First-principles data

| Formula | Space group | Method | Interband contribution to ε2 at 3 eV | Interband contribution to ε2 at 5 eV |
|---|---|---|---|---|
| Ca3Ru2Zn9 | Immm | r²SCAN | 9.1 | 4.4 |
| BaSrCuGa | R3m | r2SCAN+rVV10 | 2.9 | 3.0 |